{"formula": "chalcopyrite CuGaTe2", "sg": "I-42d", "case": "temperature: 300, carriers: holes, doping: 19", "xc": "r2SCAN", "hole mobility μ_h at 300 K along the second-highest-mobility axis (AMSET) [cm²/Vs]": 256, "fraction of hole scattering due to polar phonons in the pure crystal at 300 K [%]": 90, "polar optical phonon scattering rate of holes in the pure crystal at 300 K [per ps]": 14.3, "AMSET-calculated mobility at 300 K for a hole concentration of 10¹⁹ cm⁻³ [cm²/Vs]": 189, "σ (p = 10¹⁹ cm⁻³, 300 K, AMSET) [S/cm]": 302, "(S²σ)_max for hole doping along the highest-PF axis (AMSET, T = 300 K) [μW/(cm K²)]": 25.6}